MgZn2S3 (R3m) | HSE06 | computed band gap: 3.6 eV
YZrTe (P4/nmm), on the lattice of ScZrTe | AM05 | computed band gap: 0.0 eV
sulfurous anhydride (P2₁2₁2₁), shear strain of +4.5% between the [001] and [010] directions | TPSSh | computed band gap: 4.0 eV
AuAgPt₂ (P2/m), biaxially strained by +2% in the (001) plane | HISS | computed band gap: 0.0 eV
monteponite (cadmium monoxide), uniaxial strain ∥ [001]: -1.6% | HSE06 | computed band gap: 0.8 eV; vs experiment: unstrained CdO (Fm-3m): optical gap 2.5 eV
MgAgF4 (I4/mcm) | PBEsol | computed band gap: 0.0 eV
RhAsO₄ (Cmmm) | LDA | computed band gap: 0.0 eV
AgCuGe₄P₆ (Cm) | LDA | computed band gap: 0.0 eV
Rh₂TaB₄ (Immm), uniaxial strain ∥ [001]: -1.5% | HSE06 | computed band gap: 0.0 eV
Cr₂WTa (Fm3̄m) | PBEsol | computed band gap: 0.0 eV
ordered Sn₀.₅Ge₀.₅ (C2/m), at a pressure of 2 GPa | HSEsol (remark: doubtful) | computed band gap: 0.3 eV
CoDySi (P4/nmm) | PBEsol+DMFT (remark: 4f levels left out) | computed band gap: 0.0 eV
Ta₄ON (I4̄m2) | AM05 | computed band gap: 0.0 eV
SnGeSi₂O₈ (C2/m) | HSE06 | computed band gap: 4.6 eV
Ga₂Ir (Immm), with the lattice vectors of IrAl₂ | r2SCAN+SOC | computed band gap: 0.0 eV
SnGeSi4 (P3m1) | sX-LDA | computed band gap: 0.0 eV